Compound, Space group, System, Functional, Remark, Result
ScN, Fm-3m, "in shear on (001) along [110], other stresses relaxed", PBEsol, -, τ_true at shear strain γ = 1.4% 2.39 GPa; τ_true at shear strain γ = 3.5% 5.93 GPa; τ_true at shear strain γ = 7% 11.6 GPa; τ_true at shear strain γ = 10.5% 16.8 GPa; τ_true at shear strain γ = 14% 21.4 GPa; τ_true at shear strain γ = 17.5% 25.1 GPa
CHCHCCCHCHCC on Rh(100), -, -, rev-vdW-DF2, -, smallest bond length between C of the adsorbate and Rh of the surface 1.99 Å; longest C–C bond in the adsorbed species 1.46 Å
Ta2C, "P-3m1, no. 164", "one N atom captured by the C monovacancy, N coordination: 6 Ta, incl. E_f(V_C) vs. elemental C, N source: N2 gas", r²SCAN+rVV10 on rescaled r²SCAN geometries, not checked against measurements, E_sol (no ZPE) -0.93 eV; heat of solution with the ZPE correction calculated in r2SCAN -0.91 eV
BAs, "F-43m, no. 216", "C_B at the (111) CTB, rotation-type twin, total supercell charge +1", HSE06 on r²SCAN geometries (VASP), not checked against measurements; uncertain by about 0.005 eV from the potential step across the fault, "dopant segregation energy at the site closest to the fault plane, taken from the side of the polar fault with the lower dopant energy, negative values meaning segregation is favored 0.013 eV"
dissociation of adsorbed HCOOH into adsorbed CHOH and O on Mo(321) with 1.2 preadsorbed ethylbenzene molecules per nm², -, "1.67 nm² cell, PhEt: ethylbenzene", harmonic transition-state theory on rev-vdW-DF2, this method missed its lab check on clean surfaces' barriers, log10 of the forward rate constant in s⁻¹ at 200 °C 8.7; log10 of the forward rate constant in s⁻¹ at 300 °C 9.5; log10 of the forward rate constant in s⁻¹ at 400 °C 10.0; log10 of the backward rate constant in site⁻¹ s⁻¹ at 300 °C and unit coverages -1.3
MoP, "P-6m2, no. 187", "vacancy-assisted Os migration, occupying the P lattice site, associated with a missing P atom", PBEsol on r²SCAN geometries, not checked against measurements; an upper bound; activation energies built on it missed their lab check, "activation energy for migration within the (001) plane 2.27 eV; E_m (3D), upper bound 3.63 eV; highest saddle-point energy for solute jumps, relative to the most stable solute–vacancy pair 1.92 eV"
P_Si–H complex near the Si(001)/SiO2 interface, -, 7.8 Å from interface 1 on the Si side, HISS, one site in one model; a metastable level in HSE06; the passivant doesn't stay bonded at the defect; the same calculation in HSE06 missed its lab check, "ε(+2/+1) − E_VBM, Si 0.54 eV; ε(+1/0) − E_VBM, Si 0.42 eV"
ordered Mg0.125Zn0.875Se, "F-43m, no. 216", "Pt interstitial defect, ordered phase of the alloy", DD-RSH-CAM, a lower state may be missing; this method missed its lab check on levels, full width at half maximum of the emission band at room temperature for electron capture at charge +1 0.30 eV